Calculated properties

## ordered Ge₀.₂₅Si₀.₇₅ in Cm, #8, under uniaxial strain of +1% in the [100] direction, other dimensions fixed
PBEsol results
mean distance to the nearest neighbour: 2.373 Å
shortest distance from Si to its first shell of neighbours: 2.356 Å
longest distance from Si to its first shell of neighbours: 2.430 Å

## Cs₂TeI₆ in Fm3̄m, #225
r2SCAN results
lowest optical phonon at the zone centre (negative if imaginary): 13.11 cm⁻¹
mean electronic relative permittivity: 4.788
long-wavelength refractive index (mean over directions): 2.188
birefringence (extraordinary less ordinary index): 0.000

## ordered GeS₀.₅Se₀.₅, ultrathin sheet
PBEsol results
calculated band gap: 1.29 eV

## YCoNi₄ in Cmmm, #65
PBEsol results
formation energy: -0.27 eV/atom